Compound & Symmetry & System & Theory & Result \\
\hline
Mo4 Se1 Te7 & Pm & - & LDA & theoretical minimum direct energy gap 0.840 eV \\
CsLiTeBr4Cl2 & C2 & at 4 GPa & sX-LDA & theoretical minimum direct energy gap 2.841 eV \\
Ag1 Gd1 Mg2 & I4/mmm & - & r²SCAN & mean density of states in a window of roughly ±0.4 eV centred on E$_{F}$ 0.448 states/eV per atom; shear modulus (VRH average) 20.13 GPa; E$_{VRH}$ 53.22 GPa; largest local spin magnetic moment μ$_{spin}$ 7.467 μB; Poisson's ratio from the Hill-averaged bulk and shear moduli 0.322; polycrystalline P-wave velocity 3.600 km/s \\
C3 W2 Zr1 & Immm & fixed ZrTa$_{2}$C$_{3}$ cell & rev-vdW-DF2 & theoretical E$_{gap}$ 0.00 eV \\